Relaxed structures from a DFT study of interstitial Ge at the Lomer edge dislocation in Si (Fd-3m)

They can include metastable forms and reference structures, such as a clean host or a free molecule. Learned potentials proposed many of the starting structures, and made any amorphous part.

The defect in the dipole's cell (GeSi560, charge -1, net moment 1 μB), relaxed in r2SCAN:
561
Lattice="19.118 -19.3038 -1.9265 19.1181 19.3038 1.9234 0 0 15.3992" pbc="T T T"
Si 19.222 -17.237 0.002
Si 21.233 -15.859 0
Si 17.446 -15.788 0.023
Si 15.893 -11.68 -0.002
Si 19.635 -11.728 0
Si 23.468 -11.731 -0.002
Si 12.124 -11.564 -0.004
Si 25.443 -10.369 0
Si 14.046 -10.298 -0.002
Si 17.781 -10.318 -0.002
Si 21.553 -10.338 -0.001
Si 8.271 -6.477 -0.001
Si 12.108 -6.476 -0.002
Si 15.813 -6.314 -0.001
Si 19.509 -6.197 0
Si 23.362 -6.178 0.007
Si 27.29 -6.079 0.029
Si 31.254 -6.022 -0.012
Si 10.189 -5.24 -0.001
Si 6.491 -5.026 -0.001
Si 13.888 -5.025 -0.001
Si 17.559 -4.815 -0.002
Si 21.364 -4.806 -0.001
Si 25.234 -4.75 0.002
Si 33.34 -4.733 -0.001
Si 29.224 -4.645 0.047
Si 9.005 -1.245 -0.001
Si 11.384 -1.245 0
Si 5.427 -0.762 0.001
Si 14.965 -0.761 0
Si 1.572 -0.7 0.003
Si 18.829 -0.705 0.001
Si 22.692 -0.663 0.002
Si 26.616 -0.563 -0.011
Si 35.957 -0.649 0.003
Si 32.197 -0.412 0.062
Si 18.861 -18.586 1.922
Si 17.611 -14.45 1.941
Si 21.405 -14.489 1.925
Si 19.553 -13.082 1.932
Si 23.401 -13.132 1.924
Si 15.83 -12.988 1.926
Si 10.191 -9.018 1.922
Si 14.042 -9.014 1.923
Si 17.775 -8.983 1.924
Si 21.543 -8.953 1.926
Si 25.427 -8.951 1.937
Si 29.304 -8.917 1.923
Si 8.261 -7.752 1.924
Si 12.12 -7.75 1.923
Si 15.884 -7.625 1.924
Si 19.616 -7.562 1.925
Si 23.454 -7.574 1.929
Si 27.339 -7.508 1.941
Si 10.193 -3.994 1.924
Si 6.585 -3.724 1.924
Si 13.801 -3.723 1.924
Si 17.379 -3.458 1.923
Si 21.201 -3.434 1.923
Si 25.144 -3.343 1.921
Si 33.482 -3.333 1.92
Si 29.312 -3.093 1.897
Si 8.505 -2.478 1.924
Si 11.881 -2.479 1.924
Si 4.994 -2.097 1.924
Si 15.394 -2.096 1.923
Si 19.186 -2.05 1.924
Si 23.041 -2.019 1.923
Si 35.588 -2.008 1.919
Si 27.041 -1.897 1.915
Si 31.613 -1.865 1.888
Si 7.948 1.9 1.925
Si 12.446 1.899 1.925
Si 3.955 2.029 1.927
Si 16.443 2.027 1.925
Si 20.299 2.059 1.925
Si 24.093 2.101 1.924
Si 27.627 2.443 1.903
Si 31.022 2.461 1.907
Si 10.197 3.117 1.925
Si 6.056 3.349 1.925
Si 14.34 3.348 1.925
Si 18.285 3.442 1.925
Si 22.112 3.463 1.926
Si 25.711 3.705 1.92
Si 32.934 3.726 1.928
Si 29.319 3.964 1.915
Si 8.257 7.489 1.925
Si 12.129 7.492 1.924
Si 16.035 7.576 1.924
Si 19.878 7.564 1.923
Si 23.617 7.612 1.919
Si 27.382 7.735 1.919
Si 10.191 8.935 1.925
Si 14.056 8.944 1.924
Si 17.956 8.96 1.924
Si 21.729 8.978 1.921
Si 25.46 9.001 1.921
Si 29.311 9.005 1.92
Si 23.683 12.989 1.923
Si 16.113 13.142 1.925
Si 19.98 13.109 1.924
Si 18.123 14.506 1.921
Si 21.935 14.487 1.923
Si 34.602 2.175 1.97
Si 19.208 -17.243 3.847
Si 21.223 -15.864 3.846
Si 17.405 -15.827 3.846
Si 15.893 -11.674 3.848
Si 19.642 -11.717 3.85
Si 12.119 -11.563 3.848
Si 14.042 -10.297 3.848
Si 17.782 -10.315 3.849
Si 8.273 -6.477 3.849
Si 12.111 -6.475 3.848
Si 15.821 -6.311 3.848
Si 19.524 -6.193 3.848
Si 23.39 -6.164 3.848
Si 27.348 -6.027 3.843
Si 31.274 -6.022 3.844
Si 10.192 -5.24 3.849
Si 6.491 -5.026 3.849
Si 13.893 -5.025 3.849
Si 17.571 -4.815 3.848
Si 21.387 -4.805 3.848
Si 25.281 -4.737 3.846
Si 33.343 -4.731 3.845
Si 29.316 -4.552 3.835
Si 9.004 -1.245 3.849
Si 11.384 -1.245 3.849
Si 5.417 -0.764 3.849
Si 14.972 -0.763 3.848
Si 1.55 -0.704 3.85
Si 18.842 -0.707 3.849
Si 22.716 -0.666 3.848
Si 35.916 -0.658 3.847
Si 26.663 -0.548 3.843
Si 31.979 -0.537 3.837
Si 7.551 0.547 3.849
Si 12.839 0.547 3.849
Si 3.613 0.672 3.849
Si 16.779 0.672 3.848
Si 20.652 0.713 3.848
Si 24.527 0.765 3.846
Si 34.119 0.787 3.846
Si 28.13 1.236 3.842
Si 30.515 1.246 3.841
Si 10.196 4.579 3.85
Si 14.216 4.747 3.849
Si 18.108 4.812 3.849
Si 21.924 4.818 3.849
Si 25.612 5.011 3.844
Si 33.021 5.028 3.848
Si 29.314 5.221 3.837
Si 12.156 6.045 3.849
Si 16.108 6.174 3.849
Si 19.974 6.198 3.849
Si 23.685 6.302 3.846
Si 27.395 6.46 3.845
Si 31.229 6.467 3.846
Si 17.956 10.35 3.849
Si 21.726 10.315 3.847
Si 25.458 10.285 3.847
Si 14.053 10.381 3.848
Si 16.041 11.739 3.849
Si 19.883 11.74 3.848
Si 23.616 11.675 3.848
Si 12.126 11.836 3.843
Si 22.126 15.844 3.848
Si 18.305 15.874 3.848
Si 20.322 17.257 3.847
Si 23.467 -11.735 3.853
Si 25.441 -10.376 3.857
Si 21.558 -10.334 3.851
Si 6.177 4.747 3.85
Si 8.235 6.043 3.85
Si 18.86 -18.586 5.773
Si 17.608 -14.453 5.753
Si 21.401 -14.495 5.77
Si 19.55 -13.087 5.762
Si 23.396 -13.141 5.771
Si 15.829 -12.989 5.769
Si 10.192 -9.018 5.774
Si 14.045 -9.013 5.773
Si 17.78 -8.981 5.774
Si 21.552 -8.946 5.774
Si 25.448 -8.928 5.772
Si 29.312 -8.914 5.772
Si 8.261 -7.752 5.774
Si 12.121 -7.75 5.773
Si 15.888 -7.624 5.773
Si 19.623 -7.559 5.773
Si 23.468 -7.563 5.773
Si 27.374 -7.469 5.773
Si 10.193 -3.994 5.773
Si 6.584 -3.724 5.774
Si 13.803 -3.722 5.773
Si 17.384 -3.458 5.772
Si 21.21 -3.434 5.772
Si 25.159 -3.34 5.772
Si 33.468 -3.336 5.773
Si 29.316 -3.104 5.773
Si 8.505 -2.478 5.773
Si 11.881 -2.479 5.774
Si 4.99 -2.098 5.774
Si 15.397 -2.097 5.773
Si 19.192 -2.051 5.773
Si 23.051 -2.019 5.772
Si 35.576 -2.013 5.772
Si 27.055 -1.893 5.772
Si 31.58 -1.882 5.773
Si 7.945 1.898 5.773
Si 12.448 1.899 5.773
Si 3.947 2.026 5.774
Si 16.447 2.026 5.773
Si 20.305 2.057 5.772
Si 24.103 2.097 5.772
Si 34.537 2.113 5.771
Si 27.632 2.465 5.77
Si 31.007 2.471 5.772
Si 10.196 3.116 5.773
Si 6.051 3.347 5.773
Si 14.341 3.348 5.774
Si 18.288 3.44 5.773
Si 22.117 3.46 5.773
Si 25.708 3.712 5.771
Si 32.926 3.724 5.771
Si 29.317 3.985 5.771
Si 8.26 7.49 5.775
Si 12.13 7.493 5.774
Si 16.034 7.577 5.774
Si 19.877 7.565 5.773
Si 23.614 7.615 5.772
Si 27.382 7.734 5.772
Si 10.194 8.938 5.774
Si 14.056 8.945 5.774
Si 17.955 8.96 5.774
Si 21.726 8.98 5.773
Si 25.459 9 5.772
Si 29.308 9.007 5.772
Si 23.683 12.989 5.773
Si 16.114 13.142 5.774
Si 19.98 13.108 5.773
Si 18.119 14.501 5.773
Si 21.933 14.486 5.773
Si 19.221 -17.238 7.694
Si 21.232 -15.862 7.696
Si 17.445 -15.789 7.672
Si 15.892 -11.681 7.697
Si 19.633 -11.731 7.692
Si 23.465 -11.737 7.69
Si 12.124 -11.565 7.699
Si 25.439 -10.378 7.686
Si 14.045 -10.298 7.697
Si 17.78 -10.32 7.696
Si 21.551 -10.342 7.692
Si 8.272 -6.476 7.699
Si 12.111 -6.474 7.698
Si 15.821 -6.311 7.698
Si 19.524 -6.193 7.697
Si 23.391 -6.164 7.697
Si 27.348 -6.027 7.702
Si 31.274 -6.021 7.702
Si 10.191 -5.24 7.698
Si 6.491 -5.026 7.698
Si 13.893 -5.024 7.698
Si 17.571 -4.815 7.697
Si 21.387 -4.804 7.697
Si 25.281 -4.737 7.698
Si 33.342 -4.731 7.701
Si 29.316 -4.551 7.711
Si 9.003 -1.245 7.698
Si 11.384 -1.244 7.698
Si 5.417 -0.764 7.698
Si 14.972 -0.763 7.697
Si 1.549 -0.704 7.698
Si 18.842 -0.707 7.697
Si 22.716 -0.665 7.697
Si 35.915 -0.658 7.696
Si 26.664 -0.547 7.701
Si 31.978 -0.537 7.708
Si 7.551 0.547 7.698
Si 12.839 0.547 7.698
Si 3.613 0.672 7.699
Si 16.779 0.672 7.697
Si 20.652 0.713 7.697
Si 24.527 0.766 7.698
Si 34.119 0.787 7.696
Si 28.13 1.237 7.699
Si 30.515 1.247 7.703
Si 10.197 4.578 7.698
Si 6.177 4.745 7.697
Si 14.216 4.747 7.698
Si 18.108 4.812 7.697
Si 21.924 4.817 7.696
Si 25.611 5.011 7.698
Si 33.019 5.028 7.694
Si 29.313 5.22 7.705
Si 8.237 6.041 7.698
Si 12.156 6.044 7.698
Si 16.108 6.174 7.698
Si 19.974 6.198 7.697
Si 23.684 6.302 7.697
Si 27.395 6.46 7.698
Si 31.228 6.466 7.696
Si 21.726 10.315 7.698
Si 25.458 10.286 7.697
Si 14.056 10.381 7.699
Si 17.956 10.351 7.699
Si 16.04 11.741 7.699
Si 19.883 11.74 7.699
Si 23.616 11.676 7.697
Si 12.131 11.836 7.699
Si 22.121 15.844 7.698
Si 18.297 15.872 7.698
Si 20.315 17.254 7.698
Si 18.885 -18.582 9.622
Si 17.604 -14.46 9.617
Si 21.405 -14.49 9.62
Si 19.548 -13.09 9.62
Si 23.401 -13.132 9.62
Si 15.829 -12.993 9.622
Si 10.192 -9.019 9.623
Si 14.044 -9.015 9.622
Si 17.775 -8.986 9.62
Si 21.54 -8.957 9.616
Si 25.426 -8.953 9.606
Si 29.304 -8.917 9.622
Si 8.261 -7.753 9.623
Si 12.121 -7.751 9.622
Si 15.885 -7.626 9.621
Si 19.615 -7.564 9.619
Si 23.452 -7.576 9.613
Si 27.338 -7.509 9.603
Si 10.193 -3.994 9.623
Si 6.585 -3.724 9.623
Si 13.801 -3.723 9.622
Si 17.379 -3.458 9.621
Si 21.201 -3.434 9.621
Si 25.145 -3.342 9.622
Si 33.479 -3.332 9.626
Si 29.311 -3.091 9.65
Si 8.505 -2.478 9.622
Si 11.881 -2.479 9.623
Si 4.993 -2.097 9.624
Si 15.394 -2.096 9.622
Si 19.186 -2.05 9.622
Si 23.041 -2.018 9.622
Si 35.586 -2.008 9.624
Si 27.042 -1.897 9.629
Si 7.948 1.899 9.622
Si 12.446 1.899 9.622
Si 3.955 2.028 9.621
Si 16.443 2.027 9.621
Si 20.299 2.059 9.62
Si 24.092 2.102 9.62
Si 34.602 2.175 9.572
Si 27.625 2.445 9.637
Si 31.021 2.462 9.638
Si 10.197 3.116 9.622
Si 6.056 3.348 9.622
Si 14.34 3.348 9.623
Si 18.285 3.442 9.622
Si 22.111 3.463 9.62
Si 25.71 3.706 9.622
Si 32.933 3.726 9.614
Si 29.319 3.964 9.627
Si 8.259 7.489 9.621
Si 12.13 7.493 9.623
Si 16.035 7.576 9.623
Si 19.878 7.563 9.622
Si 23.617 7.612 9.624
Si 27.382 7.735 9.623
Si 10.194 8.937 9.623
Si 14.057 8.944 9.624
Si 17.956 8.959 9.623
Si 21.729 8.977 9.623
Si 25.46 9.001 9.622
Si 29.311 9.004 9.622
Si 23.682 12.99 9.622
Si 16.113 13.143 9.625
Si 19.979 13.109 9.623
Si 18.118 14.502 9.624
Si 21.932 14.487 9.623
Si 31.609 -1.864 9.658
Si 19.224 -17.236 11.547
Si 21.234 -15.858 11.547
Si 17.433 -15.805 11.547
Si 15.894 -11.681 11.547
Si 19.635 -11.729 11.547
Si 23.468 -11.732 11.546
Si 12.125 -11.566 11.547
Si 25.443 -10.37 11.544
Si 14.046 -10.299 11.547
Si 17.781 -10.319 11.547
Si 21.553 -10.339 11.546
Si 8.271 -6.477 11.547
Si 12.108 -6.476 11.547
Si 15.814 -6.314 11.546
Si 19.509 -6.198 11.543
Si 23.362 -6.179 11.536
Si 27.29 -6.08 11.515
Si 10.19 -5.24 11.547
Si 6.491 -5.026 11.548
Si 13.888 -5.025 11.547
Si 17.559 -4.815 11.546
Si 21.364 -4.807 11.545
Si 25.234 -4.75 11.54
Si 33.339 -4.733 11.547
Si 29.222 -4.643 11.499
Si 9.005 -1.245 11.547
Si 11.384 -1.245 11.548
Si 5.427 -0.763 11.548
Si 14.965 -0.761 11.546
Si 1.572 -0.7 11.546
Si 18.829 -0.705 11.545
Si 22.692 -0.663 11.543
Si 35.955 -0.648 11.54
Si 32.195 -0.412 11.485
Si 7.556 0.549 11.548
Si 12.836 0.549 11.547
Si 3.626 0.676 11.547
Si 16.771 0.674 11.546
Si 20.64 0.715 11.544
Si 24.508 0.769 11.541
Si 34.237 0.884 11.486
Si 28.146 1.179 11.549
Si 10.197 4.579 11.547
Si 6.177 4.746 11.547
Si 14.216 4.747 11.548
Si 18.109 4.811 11.548
Si 21.926 4.815 11.547
Si 33.022 5.018 11.546
Si 29.317 5.219 11.546
Si 8.236 6.042 11.547
Si 12.156 6.044 11.548
Si 16.108 6.173 11.548
Si 19.976 6.196 11.548
Si 23.69 6.296 11.55
Si 27.397 6.457 11.547
Si 31.234 6.462 11.546
Si 17.956 10.349 11.548
Si 21.726 10.316 11.547
Si 25.458 10.286 11.547
Si 14.053 10.381 11.549
Si 16.04 11.739 11.549
Si 19.883 11.74 11.548
Si 23.616 11.676 11.547
Si 22.125 15.845 11.547
Si 18.303 15.875 11.548
Si 20.321 17.257 11.548
Si 31.252 -6.021 11.558
Si 26.616 -0.563 11.553
Si 30.527 1.193 11.559
Si 25.618 5.002 11.552
Si 12.125 11.836 11.555
Si 18.886 -18.581 13.474
Si 17.605 -14.46 13.477
Si 21.405 -14.489 13.473
Si 19.548 -13.089 13.474
Si 23.401 -13.132 13.472
Si 15.829 -12.993 13.472
Si 10.192 -9.018 13.472
Si 14.044 -9.014 13.472
Si 17.777 -8.984 13.472
Si 21.544 -8.952 13.472
Si 25.436 -8.937 13.472
Si 29.302 -8.919 13.472
Si 8.261 -7.752 13.473
Si 12.121 -7.751 13.472
Si 15.886 -7.625 13.472
Si 19.617 -7.56 13.472
Si 23.456 -7.567 13.471
Si 27.354 -7.487 13.472
Si 10.19 -3.996 13.473
Si 6.592 -3.725 13.473
Si 13.789 -3.726 13.472
Si 17.344 -3.462 13.472
Si 21.116 -3.445 13.471
Si 24.928 -3.38 13.471
Si 33.618 -3.361 13.473
Ge 28.808 -3.301 13.473
Si 8.508 -2.478 13.473
Si 11.874 -2.479 13.473
Si 5.007 -2.096 13.474
Si 15.373 -2.095 13.472
Si 19.137 -2.051 13.472
Si 22.921 -2.025 13.471
Si 26.748 -1.963 13.471
Si 35.658 -2.009 13.471
Si 32.1 -1.619 13.472
Si 29.842 -1.192 13.479
Si 7.949 1.9 13.473
Si 12.447 1.899 13.473
Si 3.956 2.029 13.474
Si 16.444 2.027 13.473
Si 20.302 2.058 13.472
Si 24.099 2.096 13.472
Si 34.587 2.15 13.47
Si 27.656 2.429 13.47
Si 31.014 2.453 13.471
Si 10.197 3.117 13.473
Si 6.056 3.349 13.473
Si 14.34 3.348 13.473
Si 18.287 3.44 13.473
Si 22.116 3.46 13.472
Si 25.729 3.686 13.471
Si 32.931 3.713 13.47
Si 29.325 3.97 13.47
Si 8.257 7.489 13.472
Si 12.129 7.492 13.473
Si 16.034 7.576 13.473
Si 19.878 7.563 13.473
Si 23.616 7.614 13.472
Si 27.383 7.735 13.471
Si 10.19 8.935 13.473
Si 14.056 8.944 13.474
Si 17.956 8.959 13.474
Si 21.728 8.979 13.472
Si 25.46 9.001 13.471
Si 29.312 9.004 13.471
Si 23.683 12.99 13.471
Si 16.112 13.142 13.472
Si 19.98 13.109 13.472
Si 18.122 14.506 13.475
Si 21.935 14.488 13.473
Si 7.556 0.549 15.399
Si 12.835 0.549 15.399
Si 3.627 0.676 15.4
Si 16.771 0.674 15.399
Si 20.64 0.715 15.4
Si 24.508 0.768 15.402
Si 28.147 1.176 15.39
Si 30.53 1.194 15.383
Si 10.196 4.579 15.398
Si 6.177 4.747 15.399
Si 14.216 4.746 15.398
Si 18.109 4.811 15.398
Si 21.926 4.815 15.397
Si 25.619 5.002 15.39
Si 33.022 5.018 15.395
Si 29.317 5.219 15.395
Si 8.235 6.043 15.398
Si 12.156 6.044 15.399
Si 16.108 6.173 15.398
Si 19.976 6.196 15.398
Si 23.69 6.296 15.393
Si 27.398 6.457 15.395
Si 31.234 6.462 15.395
Si 21.725 10.317 15.397
Si 25.457 10.287 15.396
Si 14.053 10.38 15.399
Si 17.955 10.351 15.398
Si 16.038 11.741 15.398
Si 19.882 11.742 15.398
Si 23.615 11.677 15.396
Si 12.122 11.826 15.399
Si 22.147 15.843 15.398
Si 18.359 15.879 15.398
Si 20.356 17.261 15.397
Si 34.238 0.883 15.456
